We ran TM on BaPb2Nb2O8 (R3m) (remark: doubtful: the cell and its end members may not have kept one structure) and found that its enthalpy of mixing ΔH_mix from the R-3m end members Ba3Nb2O8 and Pb3Nb2O8 is 6.949 meV per atom.